the reaction Ti(C6H6)2(g) + 4 SiH2I2(g) → TiSi2(s) + 2 C6H6(g) + 2 SiHI3(g) + 2 H2(g) + 2 HI(g) by ωB97M(2) with measured sublimation enthalpies and rev-vdW-DF2's formation energy of the solid (remark: the same calculation in ωB97M-V missed its lab check) => reaction enthalpy at 298 K -0.78 eV
reaction MoF5(g) + 13/4 SiH2I2(g) → MoSi2(s) + 5/4 SiF4(g) + 13/2 HI(g) by ωB97M-V with measured sublimation enthalpies and rev-vdW-DF2's formation energy of the solid (remark: this method missed its lab check) => reaction enthalpy at 298 K -4.94 eV
reaction 5 Ti(CH3CH(CH3)O)4(g) + 3 SiH4(g) → Ti5Si3(s) + 20 CH3C(CH3)O(g) + 16 H2(g) by ωB97M(2) with measured sublimation enthalpies and rev-vdW-DF2's formation energy of the solid (remark: the same calculation in ωB97M-V missed its lab check) => reaction enthalpy at 298 K 25.44 eV
the reaction Cu(hfac)(cod)(g) + 1/2 CH3CH2OH(g) → Cu(s) + Hhfac(g) + cod(g) + 1/2 CH3CHO(g), Hhfac: hexafluoroacetylacetone (enol), cod: 1,5-cyclooctadiene, hfac: hexafluoroacetylacetonate by ωB97M(2) with measured sublimation enthalpies (remark: the same calculation in ωB97M-V missed its lab check) => reaction enthalpy at 298 K 0.83 eV
reaction WO2Cl2(g) + H2O(g) → W(s) + 3/2 O2(g) + 2 HCl(g) by ωB97M-V with measured sublimation enthalpies (remark: this method missed its lab check) => reaction enthalpy at 298 K 7.19 eV
the reaction NiCp2(g) + 5 H2(g) → Ni(s) + 5 C2H4(g) by ωB97M-V with measured sublimation enthalpies (remark: this method missed its lab check) => reaction enthalpy at 298 K -0.91 eV
reaction ScCp3(g) + 5/4 SiH3Cl(g) → ScSi(s) + 3 CpH(g) + 1/4 SiHCl3(g) + 1/2 HCl(g) by ωB97M-V with measured sublimation enthalpies and rev-vdW-DF2's formation energy of the solid (remark: this method missed its lab check) => reaction enthalpy at 298 K 1.78 eV
reaction Ru(hfac)2(CO)2(g) + 6 (CH3)2NNH2(g) → Ru(s) + 6 CH3NCH2(g) + 6 HCN(g) + 6 CO(g) + H2(g) + 12 HF(g), hfac: hexafluoroacetylacetonate by ωB97M(2) with measured sublimation enthalpies (remark: the same calculation in ωB97M-V missed its lab check) => reaction enthalpy at 298 K 5.21 eV